First-principles data

Crystal; Space group; Case; Theory; Remark; Result
Zr5InPb3; P6_3/mcm, hexagonal; at the r2SCAN equilibrium geometry; HSE06 + Boltzmann transport with a constant relaxation time; "the same calculation in r2SCAN missed its lab check on Hall coefficients for a constant mean free path; so anisotropic that a polycrystal's value can lie far from the mean"; "ordinary RH at 295 K (H ∥ a, low-field limit, negative if electron-like) -2.59 ×10⁻¹⁰ m³/C; low-field ordinary RH (295 K, H ∥ c) -7.71 ×10⁻¹⁰ m³/C; direction-averaged ordinary low-field Hall coefficient RH at 295 K (negative for electrons) -4.30 ×10⁻¹⁰ m³/C"
Nb3Al2N; P4_132, cubic; at the r2SCAN equilibrium geometry; r²SCAN+SOC + Boltzmann transport with a constant mean free path; the same calculation in r2SCAN missed its lab check; initial slope dρ_H/dB of the ordinary Hall resistivity at 295 K (negative if electron-like) 14.6 ×10⁻¹⁰ m³/C
Y3Os; Pnma, orthorhombic; r²SCAN meta-GGA geometry, axes labelled b, a, c from longest to shortest; HSE06 + Boltzmann transport with a constant relaxation time; the same calculation in r2SCAN missed its lab check on Hall coefficients for a constant mean free path; "ordinary RH at 295 K (H ∥ a, low-field limit, negative if electron-like) -1.03 ×10⁻¹⁰ m³/C; ordinary low-field Hall coefficient RH for B ∥ b at 295 K (negative for electrons) -8.74 ×10⁻¹⁰ m³/C; low-field ordinary RH (295 K, H ∥ c) -2.42 ×10⁻¹⁰ m³/C; direction-averaged ordinary low-field Hall coefficient RH at 295 K (negative for electrons) -4.06 ×10⁻¹⁰ m³/C"
Sc2Ni; Fd-3m, cubic; at the r2SCAN equilibrium geometry; r²SCAN + Boltzmann transport with a constant relaxation time; this method missed its lab check on Hall coefficients for a constant mean free path; initial slope dρ_H/dB of the ordinary Hall resistivity at 295 K (negative if electron-like) 11.7 ×10⁻¹⁰ m³/C
ZrMoSi; Pnma, orthorhombic; relaxed using the r2SCAN functional, b the shortest axis and c the longest; PBEsol + Boltzmann transport with a constant mean free path; "the same calculation in r2SCAN missed its lab check; a component's sign depends on the scattering that is assumed"; "ordinary RH at 295 K (H ∥ a, low-field limit, negative if electron-like) 0.510 ×10⁻¹⁰ m³/C; ordinary low-field Hall coefficient RH for B ∥ b at 295 K (negative for electrons) -4.72 ×10⁻¹⁰ m³/C; low-field ordinary RH (295 K, H ∥ c) -2.34 ×10⁻¹⁰ m³/C; direction-averaged ordinary low-field Hall coefficient RH at 295 K (negative for electrons) -2.18 ×10⁻¹⁰ m³/C"
La5Ni2Al3; Cmcm; r2SCAN structure, axes b < c < a; r²SCAN + Boltzmann transport with a constant relaxation time; "this method missed its lab check on Hall coefficients for a constant mean free path; the mean Hall coefficient's sign depends on the scattering that is assumed"; "ordinary RH at 295 K (H ∥ a, low-field limit, negative if electron-like) 1.43 ×10⁻¹⁰ m³/C; ordinary low-field Hall coefficient RH for B ∥ b at 295 K (negative for electrons) -4.19 ×10⁻¹⁰ m³/C; low-field ordinary RH (295 K, H ∥ c) 0.721 ×10⁻¹⁰ m³/C; direction-averaged ordinary low-field Hall coefficient RH at 295 K (negative for electrons) -0.681 ×10⁻¹⁰ m³/C"
YNiGe; Pnma, orthorhombic; relaxed using the r2SCAN functional, b the shortest axis and c the longest; r²SCAN+SOC + Boltzmann transport with a constant mean free path; the same calculation in r2SCAN missed its lab check; "ordinary RH at 295 K (H ∥ a, low-field limit, negative if electron-like) 4.41 ×10⁻¹⁰ m³/C; ordinary low-field Hall coefficient RH for B ∥ b at 295 K (negative for electrons) 0.012 ×10⁻¹⁰ m³/C; low-field ordinary RH (295 K, H ∥ c) 2.98 ×10⁻¹⁰ m³/C; direction-averaged ordinary low-field Hall coefficient RH at 295 K (negative for electrons) 2.47 ×10⁻¹⁰ m³/C"
Zr5CdPb3; P6_3/mcm, hexagonal; at the r2SCAN equilibrium geometry; PBEsol + Boltzmann transport with a constant relaxation time; "the same calculation in r2SCAN missed its lab check on Hall coefficients for a constant mean free path; so anisotropic that a polycrystal's value can lie far from the mean"; "ordinary RH at 295 K (H ∥ a, low-field limit, negative if electron-like) -4.96 ×10⁻¹⁰ m³/C; low-field ordinary RH (295 K, H ∥ c) 17.4 ×10⁻¹⁰ m³/C; direction-averaged ordinary low-field Hall coefficient RH at 295 K (negative for electrons) 2.50 ×10⁻¹⁰ m³/C"
BaPtSi3; I4mm, tetragonal; at the r2SCAN equilibrium geometry; r²SCAN+SOC + Boltzmann transport with a constant mean free path; the same calculation in r2SCAN missed its lab check; "ordinary RH at 295 K (H ∥ a, low-field limit, negative if electron-like) 0.746 ×10⁻¹⁰ m³/C; low-field ordinary RH (295 K, H ∥ c) 3.45 ×10⁻¹⁰ m³/C; direction-averaged ordinary low-field Hall coefficient RH at 295 K (negative for electrons) 1.65 ×10⁻¹⁰ m³/C"
orthorhombic Ni2Si; -; relaxed using the r2SCAN functional, b the shortest axis and c the longest; r²SCAN + Boltzmann transport with a constant relaxation time; "this method missed its lab check on Hall coefficients for a constant mean free path; the mean Hall coefficient's sign depends on the scattering that is assumed"; "ordinary RH at 295 K (H ∥ a, low-field limit, negative if electron-like) 0.603 ×10⁻¹⁰ m³/C; ordinary low-field Hall coefficient RH for B ∥ b at 295 K (negative for electrons) -2.32 ×10⁻¹⁰ m³/C; low-field ordinary RH (295 K, H ∥ c) 2.90 ×10⁻¹⁰ m³/C; direction-averaged ordinary low-field Hall coefficient RH at 295 K (negative for electrons) 0.394 ×10⁻¹⁰ m³/C"
K2Hg7; P-3m1, trigonal; at the r2SCAN equilibrium geometry; r²SCAN+SOC + Boltzmann transport with a constant relaxation time; the same calculation in r2SCAN missed its lab check on Hall coefficients for a constant mean free path; "ordinary RH at 295 K (H ∥ a, low-field limit, negative if electron-like) -1.05 ×10⁻¹⁰ m³/C; low-field ordinary RH (295 K, H ∥ c) 4.01 ×10⁻¹⁰ m³/C; direction-averaged ordinary low-field Hall coefficient RH at 295 K (negative for electrons) 0.637 ×10⁻¹⁰ m³/C"
LaCu4P3; P4/nmm; r2SCAN structure; r²SCAN+SOC + Boltzmann transport with a constant relaxation time; "the same calculation in r2SCAN missed its lab check on Hall coefficients for a constant mean free path; a component's sign depends on the scattering that is assumed"; "ordinary RH at 295 K (H ∥ a, low-field limit, negative if electron-like) 8.66 ×10⁻¹⁰ m³/C; low-field ordinary RH (295 K, H ∥ c) -2.89 ×10⁻¹⁰ m³/C; direction-averaged ordinary low-field Hall coefficient RH at 295 K (negative for electrons) 4.81 ×10⁻¹⁰ m³/C"
TaB; Cmcm; axes c < a < b; RPBE + Boltzmann transport with electron-phonon scattering; the same calculation in r2SCAN missed its lab check on Hall coefficients for a constant mean free path; "ordinary RH at 295 K (H ∥ a, low-field limit, negative if electron-like) -5.42 ×10⁻¹⁰ m³/C; ordinary low-field Hall coefficient RH for B ∥ b at 295 K (negative for electrons) -3.54 ×10⁻¹⁰ m³/C; low-field ordinary RH (295 K, H ∥ c) -8.49 ×10⁻¹⁰ m³/C; direction-averaged ordinary low-field Hall coefficient RH at 295 K (negative for electrons) -5.82 ×10⁻¹⁰ m³/C; μ_Hall (295 K, e-ph scattering only, from direction-averaged quantities) 61 cm2/V·s"
Pd5B2; C2/c; r2SCAN structure, axes b < c < a; r²SCAN + Boltzmann transport with a constant relaxation time; "this method missed its lab check on Hall coefficients for a constant mean free path; a component's sign depends on the scattering that is assumed"; direction-averaged ordinary low-field Hall coefficient RH at 295 K (negative for electrons) 1.46 ×10⁻¹⁰ m³/C
Nb2C; P-3m1, trigonal; at the r2SCAN equilibrium geometry; r²SCAN+SOC + Boltzmann transport with a constant mean free path; "the same calculation in r2SCAN missed its lab check; the lattice has imaginary phonons at 295 K in one or more functionals"; "ordinary RH at 295 K (H ∥ a, low-field limit, negative if electron-like) -20.4 ×10⁻¹⁰ m³/C; low-field ordinary RH (295 K, H ∥ c) -17.9 ×10⁻¹⁰ m³/C; direction-averaged ordinary low-field Hall coefficient RH at 295 K (negative for electrons) -19.6 ×10⁻¹⁰ m³/C"
LuRuB4; Pbam, orthorhombic; r²SCAN meta-GGA geometry, axes labelled b, a, c from longest to shortest; LAK + Boltzmann transport with a constant mean free path; the same calculation in r2SCAN missed its lab check; "ordinary RH at 295 K (H ∥ a, low-field limit, negative if electron-like) -5.34 ×10⁻¹⁰ m³/C; ordinary low-field Hall coefficient RH for B ∥ b at 295 K (negative for electrons) -8.27 ×10⁻¹⁰ m³/C; low-field ordinary RH (295 K, H ∥ c) -5.56 ×10⁻¹⁰ m³/C; direction-averaged ordinary low-field Hall coefficient RH at 295 K (negative for electrons) -6.39 ×10⁻¹⁰ m³/C"
Sr2Au6Zn3; R-3c, rhombohedral; at the r2SCAN equilibrium geometry; LAK + Boltzmann transport with a constant mean free path; "the same calculation in r2SCAN missed its lab check; the mean Hall coefficient's sign depends on the scattering that is assumed"; "ordinary RH at 295 K (H ∥ a, low-field limit, negative if electron-like) -2.47 ×10⁻¹⁰ m³/C; low-field ordinary RH (295 K, H ∥ c) 3.53 ×10⁻¹⁰ m³/C; direction-averaged ordinary low-field Hall coefficient RH at 295 K (negative for electrons) -0.471 ×10⁻¹⁰ m³/C"
ZrNiP2; P4/nmm, tetragonal; -; r²SCAN + Boltzmann transport with electron-phonon scattering; "this method missed its lab check on Hall coefficients for a constant mean free path; so anisotropic that a polycrystal's value can lie far from the mean"; "ordinary RH at 295 K (H ∥ a, low-field limit, negative if electron-like) 0.218 ×10⁻¹⁰ m³/C; low-field ordinary RH (295 K, H ∥ c) -3.08 ×10⁻¹⁰ m³/C; direction-averaged ordinary low-field Hall coefficient RH at 295 K (negative for electrons) -0.882 ×10⁻¹⁰ m³/C; μ_Hall (295 K, e-ph scattering only, from direction-averaged quantities) 3.4 cm2/V·s"
LiPdAl2; Fm-3m, cubic; -; r²SCAN + Boltzmann transport with electron-phonon scattering; this method missed its lab check on Hall coefficients for a constant mean free path; "initial slope dρ_H/dB of the ordinary Hall resistivity at 295 K (negative if electron-like) 1.82 ×10⁻¹⁰ m³/C; μ_Hall (T = 295 K, e-ph scattering only) 32 cm2/V·s"
Ta2CrB2; P4/mbm, tetragonal; at the r2SCAN equilibrium geometry; LAK + Boltzmann transport with a constant mean free path; "the same calculation in r2SCAN missed its lab check; a component's sign depends on the scattering that is assumed"; "ordinary RH at 295 K (H ∥ a, low-field limit, negative if electron-like) -0.885 ×10⁻¹⁰ m³/C; low-field ordinary RH (295 K, H ∥ c) -8.83 ×10⁻¹⁰ m³/C; direction-averaged ordinary low-field Hall coefficient RH at 295 K (negative for electrons) -3.53 ×10⁻¹⁰ m³/C"
C49 TiSi2; Cmcm; r2SCAN structure, axes a < c < b; HSE06 + Boltzmann transport with a constant mean free path; "the same calculation in r2SCAN missed its lab check; a component's sign depends on the scattering that is assumed; so anisotropic that a polycrystal's value can lie far from the mean"; "ordinary RH at 295 K (H ∥ a, low-field limit, negative if electron-like) -8.47 ×10⁻¹⁰ m³/C; ordinary low-field Hall coefficient RH for B ∥ b at 295 K (negative for electrons) 0.016 ×10⁻¹⁰ m³/C; low-field ordinary RH (295 K, H ∥ c) -0.788 ×10⁻¹⁰ m³/C; direction-averaged ordinary low-field Hall coefficient RH at 295 K (negative for electrons) -3.08 ×10⁻¹⁰ m³/C"
Y3InC; Pm-3m; r2SCAN structure; HSE06 + Boltzmann transport with a constant relaxation time; "the same calculation in r2SCAN missed its lab check on Hall coefficients for a constant mean free path; its Fermi surface is small, so slight doping could change this greatly"; initial slope dρ_H/dB of the ordinary Hall resistivity at 295 K (negative if electron-like) -198 ×10⁻¹⁰ m³/C
YPd5Al2; I4/mmm; r2SCAN structure; r²SCAN + Boltzmann transport with a constant mean free path; "this method missed its lab check; the mean Hall coefficient's sign depends on the scattering that is assumed; the bands' parts of the mean Hall coefficient nearly cancel, so unequal scattering could change even its sign; so anisotropic that a polycrystal's value can lie far from the mean"; "ordinary RH at 295 K (H ∥ a, low-field limit, negative if electron-like) 0.072 ×10⁻¹⁰ m³/C; low-field ordinary RH (295 K, H ∥ c) 2.17 ×10⁻¹⁰ m³/C; direction-averaged ordinary low-field Hall coefficient RH at 295 K (negative for electrons) 0.771 ×10⁻¹⁰ m³/C"
AuCd-type MoIr; -; relaxed using the r2SCAN functional, b the shortest axis and c the longest; HSE06 + Boltzmann transport with a constant relaxation time; the same calculation in r2SCAN missed its lab check on Hall coefficients for a constant mean free path; "ordinary RH at 295 K (H ∥ a, low-field limit, negative if electron-like) 2.07 ×10⁻¹⁰ m³/C; ordinary low-field Hall coefficient RH for B ∥ b at 295 K (negative for electrons) 2.44 ×10⁻¹⁰ m³/C; low-field ordinary RH (295 K, H ∥ c) 1.19 ×10⁻¹⁰ m³/C; direction-averaged ordinary low-field Hall coefficient RH at 295 K (negative for electrons) 1.90 ×10⁻¹⁰ m³/C"
L12 TaRh3; -; at the r2SCAN equilibrium geometry; LAK + Boltzmann transport with a constant relaxation time; the same calculation in r2SCAN missed its lab check on Hall coefficients for a constant mean free path; initial slope dρ_H/dB of the ordinary Hall resistivity at 295 K (negative if electron-like) 2.96 ×10⁻¹⁰ m³/C
BaCd; Pm-3m, cubic; at the r2SCAN equilibrium geometry; PBEsol + Boltzmann transport with a constant relaxation time; the same calculation in r2SCAN missed its lab check on Hall coefficients for a constant mean free path; initial slope dρ_H/dB of the ordinary Hall resistivity at 295 K (negative if electron-like) 0.635 ×10⁻¹⁰ m³/C
γ-TiAl; P4/mmm, tetragonal; at the r2SCAN equilibrium geometry; PBEsol + Boltzmann transport with a constant relaxation time; "the same calculation in r2SCAN missed its lab check on Hall coefficients for a constant mean free path; a component's sign depends on the scattering that is assumed"; "ordinary RH at 295 K (H ∥ a, low-field limit, negative if electron-like) -1.34 ×10⁻¹⁰ m³/C; low-field ordinary RH (295 K, H ∥ c) -0.496 ×10⁻¹⁰ m³/C; direction-averaged ordinary low-field Hall coefficient RH at 295 K (negative for electrons) -1.06 ×10⁻¹⁰ m³/C"
Cu4Al; P213; r2SCAN structure; LAK + Boltzmann transport with a constant mean free path; "the same calculation in r2SCAN missed its lab check; the mean Hall coefficient's sign depends on the scattering that is assumed"; initial slope dρ_H/dB of the ordinary Hall resistivity at 295 K (negative if electron-like) 3.42 ×10⁻¹⁰ m³/C
MoRhP; Pnma, orthorhombic; relaxed using the r2SCAN functional, b the shortest axis and c the longest; PBEsol + Boltzmann transport with a constant mean free path; "the same calculation in r2SCAN missed its lab check; the mean Hall coefficient's sign depends on the scattering that is assumed; so anisotropic that a polycrystal's value can lie far from the mean"; "ordinary RH at 295 K (H ∥ a, low-field limit, negative if electron-like) 6.44 ×10⁻¹⁰ m³/C; ordinary low-field Hall coefficient RH for B ∥ b at 295 K (negative for electrons) -14.8 ×10⁻¹⁰ m³/C; low-field ordinary RH (295 K, H ∥ c) -5.22 ×10⁻¹⁰ m³/C; direction-averaged ordinary low-field Hall coefficient RH at 295 K (negative for electrons) -4.51 ×10⁻¹⁰ m³/C"
CaNi2P2; I4/mmm, tetragonal; at the r2SCAN equilibrium geometry; HSE06 + Boltzmann transport with a constant relaxation time; the same calculation in r2SCAN missed its lab check on Hall coefficients for a constant mean free path; "ordinary RH at 295 K (H ∥ a, low-field limit, negative if electron-like) -0.426 ×10⁻¹⁰ m³/C; low-field ordinary RH (295 K, H ∥ c) -0.018 ×10⁻¹⁰ m³/C; direction-averaged ordinary low-field Hall coefficient RH at 295 K (negative for electrons) -0.290 ×10⁻¹⁰ m³/C"
3R-Ta2CS2; -; at the r2SCAN equilibrium geometry; r²SCAN + Boltzmann transport with a constant mean free path; "this method missed its lab check; without dispersion, so weakly bound layers or chains may lie too far apart; the bands' parts of the mean Hall coefficient nearly cancel, so unequal scattering could change even its sign; so anisotropic that a polycrystal's value can lie far from the mean; numerically unsure, as it hardly conducts in one direction"; "ordinary RH at 295 K (H ∥ a, low-field limit, negative if electron-like) 3.89 ×10⁻¹⁰ m³/C; low-field ordinary RH (295 K, H ∥ c) -4.67 ×10⁻¹⁰ m³/C; direction-averaged ordinary low-field Hall coefficient RH at 295 K (negative for electrons) 1.04 ×10⁻¹⁰ m³/C"
NaPd3Si2; Imm2, orthorhombic; r²SCAN meta-GGA geometry, axes labelled b, a, c from longest to shortest; r²SCAN + Boltzmann transport with a constant mean free path; this method missed its lab check; "ordinary RH at 295 K (H ∥ a, low-field limit, negative if electron-like) 1.83 ×10⁻¹⁰ m³/C; ordinary low-field Hall coefficient RH for B ∥ b at 295 K (negative for electrons) -11.1 ×10⁻¹⁰ m³/C; low-field ordinary RH (295 K, H ∥ c) -7.45 ×10⁻¹⁰ m³/C; direction-averaged ordinary low-field Hall coefficient RH at 295 K (negative for electrons) -5.58 ×10⁻¹⁰ m³/C"